Computed values

- clean (0001) surface of β-Si3N4, surface Si atom (bonded to 3 N, and to O of the adsorbate; 0.2 Å below the adsorbate-free surface's top heavy atom; one of 2 alike) beside reacted acetylacetone (enol) (split into C5H7O2 (on N and Si) and H (on N)), coverage 0.67 per nm²: HSE06 ΔSCF on r2SCAN+rVV10 geometries (remark: its lab check passed, but had no case like this; the surface is metastable, as it has a lower form; other products may be lower) Si 2p3/2 core ionization energy (relative to the vacuum level of the surface with no adsorbate, calibrated using one experimental peak) 107.53 eV, Si 2p3/2 core-level shift with respect to the substrate line 0.72 eV
- Si(100)-(2×1) with the dangling bond of every dimer atom saturated by one Cl, surface Si atom (bonded to Cl and 2 Si, and to O of the adsorbate; 1.9 Å below the adsorbate-free surface's top heavy atom) beside reacted benzaldehyde (inserted into a surface Si-Si bond), coverage 0.85 per nm²: r2SCAN ΔSCF on r2SCAN+rVV10 geometries (remark: its lab check passed, but had no case like this; other products may be lower) Si 2p3/2 core ionization energy (relative to the vacuum level of the surface with no adsorbate, calibrated using one experimental peak) 106.45 eV, Si 2p3/2 core-level shift with respect to the substrate line 1.53 eV, initial-state contribution to the Si 2p3/2 core-level shift relative to the substrate peak 0.96 eV, relaxation contribution to the Si 2p3/2 chemical shift with respect to the substrate peak 0.57 eV
- dehydrated amorphous SiO2 with strained, exposed Si sites and 1.4 free OH/nm², surface Si atom (bonded to 3 O, and to F of the adsorbate; 1.3 Å below the adsorbate-free surface's top heavy atom; one of 2 alike) beside reacted ClF3 (split into ClFO (with O from the slab, with no bond to the surface) and 2 × F (on Si)), coverage 0.69 per nm²: PBEsol ΔSCF on r2SCAN+rVV10 geometries (remark: its lab check passed, but had no case like this; one small patch, and a learned potential made the glass; the surface is metastable, as it has a lower form; other products may be lower) Si 2p3/2 core ionization energy (relative to the vacuum level of the surface with no adsorbate, calibrated using one experimental peak) 109.18 eV, Si 2p3/2 core-level shift with respect to the substrate line 0.61 eV
- pristine CoSi2(111) terminated by a complete Si–Co–Si triple layer, surface Si atom (bonded to 3 Co and 3 Si, and to 2 C of the adsorbate; 0.2 Å below the adsorbate-free surface's top heavy atom; one of 3 alike) beside intact adsorbed benzene, coverage 0.91 per nm²: r2SCAN ΔSCF on r2SCAN+rVV10 geometries (remark: its lab check passed, but had no case like this) binding energy Eb of the silicon 2p3/2 level with respect to the Fermi energy after calibration to one experimental line 99.55 eV, Si 2p3/2 core-level shift with respect to the substrate line 0.16 eV, initial-state contribution to the Si 2p3/2 core-level shift relative to the substrate peak 0.15 eV, relaxation contribution to the Si 2p3/2 chemical shift with respect to the substrate peak 0.01 eV
- bare NiSi(010), in the setting Pnma, whose b is the shortest axis, surface Si atom (bonded to 4 Ni and Si, and to Ru of the adsorbate; 0.1 Å above the adsorbate-free surface's top heavy atom) beside reacted RuCp2 (rearranged), coverage 0.89 per nm²: RPBE ΔSCF on r2SCAN+rVV10 geometries (remark: its lab check passed, but had no case like this; the thin slab distorts; the surface is metastable, as it has a lower form; other products may be lower) binding energy Eb of the silicon 2p3/2 level with respect to the Fermi energy after calibration to one experimental line 99.59 eV, Si 2p3/2 core-level shift with respect to the substrate line -0.09 eV
- TiSi2(001) (Strukturbericht C54, clean surface), surface Si atom (bonded to 2 Si and 3 Ti, and to O of the adsorbate; 0.1 Å below the adsorbate-free surface's top heavy atom) beside reacted H2O2 (split into OH (on Ti) and OH (on Si and Ti)), coverage 0.64 per nm²: RPBE ΔSCF on r2SCAN+rVV10 geometries (remark: its lab check passed, but had no case like this; the thin slab distorts; the surface is metastable, as it has a lower form; other products may be lower) binding energy Eb of the silicon 2p3/2 level with respect to the Fermi energy after calibration to one experimental line 100.01 eV, Si 2p3/2 core-level shift with respect to the substrate line 0.94 eV
- (2×2)-O/Ru(0001) (0.25 ML, hcp hollow), Si atom (in SiH; bonded to H, and to O and 3 Ru of the surface; one of 2 alike) of reacted Si2H6 (split into 2 × SiH2 (on O and Ru) and 2 × H (on Ru)), coverage 0.99 per nm²: PBEsol ΔSCF on r2SCAN+rVV10 geometries (remark: its lab check passed, but had no case like this; other products may be lower) binding energy Eb of the silicon 2p3/2 level with respect to the Fermi energy after calibration to one experimental line 100.69 eV